Computed values

formula  symmetry  case  theory  remark  result
reaction Ni(acac)2* → Ni(acac)* + acac* on Ni/Si-terminated NiSi(111) precovered with 2.6 N(CH3)2 per nm²  -  1.54 nm² cell, acac: acetylacetonate  harmonic transition-state theory on rev-vdW-DF2  this method missed its lab check on clean surfaces' barriers; the layer rearranges into a higher form than its reference, and a lower one may exist; an adsorbed state may be short-lived; a lower path may have been missed; may be too fast, as any rise to the separated fragments isn't counted; DFT didn't follow the whole path  log10 of the forward rate constant in s⁻¹ (200 °C) 13.0; log10 of the forward rate constant in s⁻¹ (300 °C) 13.1; log10 of the forward rate constant in s⁻¹ (400 °C) 13.1
bilayer of α-In2Se3-type Al2Te3 (fourfold side down) with its upper layer shifted 1/6 of the cell's long diagonal from AbBcA AcCbA stacking  -  sites lettered from the bottom, anions in capitals, AbBcA BaAcB is at 1/3  r2SCAN+rVV10  not checked against measurements; rough, as the gap is nearly or fully closed  energy relative to AbBcA BaAcB stacking 48.84 meV per unit cell; interlayer spacing between the facing atomic planes 3.905 Å; electrostatic potential step (vacuum above minus below) -2511.9 mV
a-In–Ga–Zn–O with cation ratio In:Ga:Zn = 1:3:2  -  O atom (bonded to 2 In and 1 Ga; 3.66 Å from the defect) at interstitial H (charge -1; as a hydroxyl; nearest metals Ga at 2.4 Å, Zn at 2.4 Å, In at 2.7 Å, Ga at 3.0 Å and Ga at 3.0 Å)  r2SCAN  such values missed their lab check; a learned potential made the glass; metals trap two of the electrons, and in HSE06 such forms are almost never as stable as charge +1  quadrupole coupling C_Q of ¹⁷O 6.26 MHz; field-gradient asymmetry η 0.46
wurtzite gallium(III) nitride  #186  substitutional calcium on the gallium site (CaGa), charge +1, spin 1, about Cs symmetry, nucleus: Ga with 4 N at 1.93 to 1.95 Å, 4.68 Å from the atom with the most spin, mean of 2 alike  r2SCAN on HSE06 geometries  the sign means little, as η is near 1  quadrupole coupling eQVzz/h of ⁶⁹Ga 4.06 MHz
α-cristobalite SiO2(101) slab bearing 4.9 single silanols (≡Si-OH) per square nanometer of surface  -  band of the skeletal bend at C bonded to O and Ru (mixed with the skeletal bend at Ru bonded to seven C and O; the 3rd highest in wavenumber of 3 such; one mode per cell) at the reacting site after the step O-H* + RuCpEt(CO)2 → O-Ru(C5H5)(CO)2* + C2H6, 1.6 nm² cell  r2SCAN+rVV10  the product may have lower forms  share of the named motion in the band 57 %
a-InZnO (In:Zn = 1:1)  -  O atom (bonded to 3 In and 1 Zn; to 4 In without the defect; 3.08 Å from the defect) at an O vacancy (charge +2; the missing O was bonded to 2 In and 2 Zn; nearest metals Zn at 2.1 Å, In at 2.3 Å, Zn at 2.5 Å, In at 3.0 Å and In at 3.6 Å)  r2SCAN  such values missed their lab check; a learned potential made the glass; includes a lasting rearrangement of the glass  quadrupole coupling C_Q of ¹⁷O 3.34 MHz; field-gradient asymmetry η 0.41
InGaZnO4 (amorphous, surface OH: 6.9 nm⁻²)  -  band of the bend of OH bonded to Ga and In (the highest in wavenumber of 3 such; 2 modes per cell) at the reacting site after the step O-H* + MoO2Cl2 → O-MoO2Cl* + HCl, 1.2 nm² cell  r2SCAN+rVV10  such values missed their lab check in r2SCAN+rVV10; one small patch, and a learned potential made the glass; the product may have lower forms  harmonic wavenumber (intensity-weighted mean) 1098 cm-1; harmonic wavenumber with D in place of H 807 cm-1
ZB gallium(III) arsenide  -  pair made of a gallium-on-arsenic antisite defect and substitutional zinc on the gallium site (GaAs–ZnGa), charge 0, spin 1/2, about Cs symmetry, nucleus: As with 4 Ga at 2.45 to 2.46 Å, 4.02 Å from the atom with the most spin, mean of 2 alike  r2SCAN on HSE06 geometries  probably depends on the cell's size  net spin on the atom (in its Voronoi cell) 0.060 electrons
crystalline InGaZnO4 (R3m) at a substitutional As doping level of 1.4×10²¹/cm³ (Zn-site fraction 11.1%)  -  crystal with Ga and Zn in separate layers, periodic array of neutral dopants, at the undoped r2SCAN lattice, site symmetry 1, no spin-orbit coupling  TASK on r2SCAN geometries  the same calculation in HSE06 missed its lab check; another form is close in energy, and other methods may prefer it  optical effective mass along c (undoped host with as many electrons in rigid bands) 0.557 m_e; optical effective mass perpendicular to c (undoped host with as many electrons in rigid bands) 0.444 m_e
bare (110) face of InAs  -  surface In atom (bonded to 3 As, and to Cl of the adsorbate; 0.3 Å below the adsorbate-free surface's top heavy atom) beside the adsorbed product of the step TiCl4 → TiCl3* + Cl*, coverage 0.64 per nm²  PBEsol ΔSCF on r2SCAN+rVV10 geometries  its lab check passed, but had no case like this; its calibration, in a metal, may not carry over; the product may have lower forms  core-level In 3d5/2 binding energy (from the vacuum level of the adsorbate-free surface, calibrated to one measured line) 449.00 eV
rhombohedral perovskite LAO  -  substitutional strontium on the lanthanum site (SrLa)  r2SCAN  -  distance from the Sr atom to its nearest neighbour, O (charge 0) 2.58 Å; displacement of the Sr atom from the lattice site (charge 0) 0.06 Å; distance from the Sr atom to its nearest neighbour, O (charge -1) 2.58 Å; displacement of the Sr atom from the lattice site (charge -1) 0.00 Å
HZO  #7  oxygen–zirconium divacancy (VO–VZr), on the O site with 1 Hf + 2 Zr neighbours at a mean 2.11 Å, net spin 1 μB at charge +1 and 0 μB at charge 0, in a metastable form at charge +1  DD-r2SCAN  such values missed their lab check  emission width at 0 K (electron capture at charge +1) 0.58 eV
amorphous In-Ga oxide (In:Ga = 3:1)  -  O atom (neighbours In at 2.07 Å (which has 4 O), Ga at 2.11 Å (6 O), In at 2.17 Å (6 O), In at 2.21 Å (5 O)), defect-free, quenched sample 7, 1 eV broadening, energy scale calibrated to ZnO's measured peak  r2SCAN with a full core hole  not checked against measurements; a learned potential made the glass  peak cross-section of the O K-edge absorption (1st of 4 peaks) 0.93 Mb; peak cross-section of the O K-edge absorption (2nd of 4 peaks) 0.89 Mb; peak cross-section of the O K-edge absorption (3rd of 4 peaks) 0.74 Mb; peak cross-section of the O K-edge absorption (4th of 4 peaks) 0.37 Mb
Co(CO)3(NO)* → Co(CO)2(NO)* + CO* on the Al/Co-terminated CoAl(110) surface with 14.3 preadsorbed Al atoms/nm²  -  0.91 nm² cell  RPBE//rev-vdW-DF2  the surface itself rearranges; only an estimate, as no saddle converged  energy of the transition state relative to the gas-phase reactant -1.03 eV; energy of the transition state less that on the clean surface, both relative to the gas 0.06 eV
Y,W co-doped antipolar orthorhombic Pbca ZrO2 with 6.25% Y and 3.12% W on the cation sites  -  stress-free, one quasi-random Zr29Y2WO64 cell  r2SCAN+rVV10  not checked against measurements  shortest edge of the pseudocubic cell 5.044 Å; middle edge of the pseudocubic cell 5.095 Å; longest edge of the pseudocubic cell 5.266 Å
Ge4Se3S  #2  interstitial ruthenium atom (Ru_i), an ordered alloy, in the growth that favours it most, with chemical potentials relative to the elements of -1.02 eV for Ru  r2SCAN+rVV10 with HSE06 band edges  a lower state may be missing; not checked against measurements  formation energy with Fermi level in mid gap 2.15 eV
a-GaZnO (Ga:Zn = 1:5)  -  O atom (bonded to 1 Ga and 2 Zn; 3.30 Å from the defect) at an O vacancy (charge 0; the missing O was bonded to 4 Zn; nearest metals Zn at 1.3 Å, Zn at 1.7 Å, Zn at 1.8 Å, Zn at 2.9 Å and Zn at 3.5 Å)  HSE06 on r2SCAN geometries  such values missed their lab check; a learned potential made the glass  quadrupole coupling C_Q of ¹⁷O 5.23 MHz
breaking of the Al-N bond in a cluster model of AlN, Al(OH)2(H2O)-NHAl(OH)2(H2O), by HF with H3O⁺ participation in the aqueous phase  -  3 further explicit waters, etchant at 1 mol/L, its parts already together, a path on which the metal first binds the new group  ωB97M-V/SMD//B3LYP-D4  this method missed its lab check; includes the metal's uptake of water; the metal may hold too few waters; forms with a further bridge, which can be much lower, were left out  electronic energy of the first transition state relative to the separated reactants (Al-F forms) -140.6 kJ/mol; electronic energy of the product complex relative to the separated reactants -249.2 kJ/mol
initially bare α-Al2O3(1-102), after replacing 1.6 O per nm² by 2 F each  -  1.22 nm² cell  r2SCAN+rVV10  a rebuilt layer, which a real surface needn't reach  mean Bader charge (added F bonded to 2 Al) -0.90 e; mean F-Al bond length (added F bonded to 2 Al) 1.847 Å
Sn_Ti-doped cubic SrTiO3 (Pm-3m) at 12.5% Ti-site occupancy (2.1×10^21 cm^-3)  -  periodic array of neutral dopants, at the undoped r2SCAN lattice, no spin-orbit coupling  LAK on r2SCAN geometries  the same calculation in HSE06 missed its lab check; forms that distort the whole host were lower  theoretical change in the band gap on doping (between the host-like band edges) 0.118 eV
gaseous AlH(tBu)  -  name: (tert-butyl)hydridoaluminium  binary-encounter-Bethe (BEB) theory on Hartree-Fock orbitals with an ωB97M-V threshold  this method missed its lab check  peak total electron-impact ionization cross section 14.8 Å²
aluminum at the Σ19 (331)[1-10] symmetric tilt grain boundary in fcc copper  -  substituting for Cu, 0.9 solute atoms per nm²  r2SCAN + Landauer transport  this method missed its lab check on pure metals' clean boundaries; may not be converged  specific resistance added to the clean boundary's 0.012 fΩ m²; specific resistance 0.266 fΩ m²; mean electron reflection probability 23.5 %; Landauer conductance per area 0.8842 ×10¹⁵ S/m²
dimerized Si(100)-(2×1) with one terminal Si-H bond per dimer atom  -  etch step Br2(g) → Br (held as an anion, near the surface but with no covalent bond to it) + Br (on a further Si and a further Si), with the surface's Si-Si parted (the first reaction of Br2 near the Si-Si back bond of (*Si)2(*SiH)SiBr), 1.18 nm² cell  r2SCAN+rVV10  -  zero-point correction to the activation barrier (from the adsorbed state) 0.01 eV; zero-point correction to the transition-state energy (relative to the separated reactants) 0.02 eV; zero-point correction to the adsorption energy before reaction 0.01 eV; zero-point correction to the reaction energy (from the separated reactants to the product) 0.02 eV
[Ag(C3H4N2)2]+ in water  -  linear, singlet, ligand bound by 2 ring N, protonated at ring N ×2; ligand, in any protonation state: pyrazole  B3LYP-D4/C-PCM with no outer waters  -  highest harmonic wavenumber 3601 cm-1